First-principles data

With DFT-HSE06, we obtain for CaY₂Au₂AgIn₃ (space group #46) (remark: doubtful: it includes the strain energy of another functional's geometry) a relative energy E_rel (reference: Amm2 ordering) of -5.474 meV/atom.